Simulation summary

r2SCAN+rVV10 gives K2HgTiS4 [I-4] a distance between the nearest titanium and sulfur atoms of 2.27 Å, a distance between the nearest mercury and sulfur atoms of 2.55 Å and a distance between the nearest potassium and sulfur atoms of 3.04 Å.